formula	symmetry	theory	remark	ΔEf [eV per atom]	experiment
orthorhombic ordered AgGe0.5Si0.5S2	Fmm2	rMS-RPBEl	-	-0.22	-
trigonal Ti5HfN6 (titanium hafnium nitride)	P-3m1	AM05	doubtful: it includes the strain energy of another functional's geometry	-2.04	-
rhombohedral ordered Ga0.2Al0.8Sb0.6As0.4	R3m	r²SCAN	-	-0.34	-
ZrMoS4	Cm	r2SCAN+D3(BJ)-ATM	-	-1.23	-
orthorhombic Ba2HfO4 (barium hafnium oxide)	Pbam	WC	doubtful: it includes the strain energy of another functional's geometry	-3.10	-
trigonal Ba-La-Al compound BaLa3Al8	P3m1	PET-MAD-S 1.6 (machine-learned potential)	-	-0.43	-
monoclinic LuInTa2O8 (lutetium indium tantalum oxide)	Cm	r²SCAN	-	-3.01	-
Au2In3Sb	R3m	PET-OMAD-S (machine-learned potential)	-	-0.17	-
cubic copper(I) arsenide	Pm-3m	r2SCAN+SOC	-	0.48	Cu3As (phase not stated): formation enthalpy -2.8 kcal/mol (298 K)
trigonal Mg-Y-Pt-Al compound MgYPt2Al2	P-3m1	r²SCAN	-	-1.05	-
rhombohedral Mo-Pd compound MoPd3	R-3m	MACE-MPA-0 (machine-learned potential)	-	-0.06	-
tetragonal Ga2S5 (gallium sulfide)	I4/m	PBEsol	-	-0.40	-
A15 Mo3Ir	-	PBEsol	-	-0.10	-
rhombohedral Hf-V-Mn compound Hf2V3Mn	R-3m	SCAN	-	-0.10	-
cubic Rb2AuCl (rubidium gold chloride)	Fm-3m	rSCAN	-	-1.18	-
tetragonal Zr3TaSi4Te4	I4mm	r2SCAN+D3(BJ)	-	-0.80	-